DFT results

| Crystal | Case | Method | Remark | E_seg at the most stable site vs. the same site type in bulk TiSi2 (negative if bound) [eV] |
|---|---|---|---|---|
| Ni replacing Ti at the (011) twin boundary of C54-type TiSi2 | 0.88 at./nm² of solute, a < b < c | RPBE | not checked against measurements | -0.07 |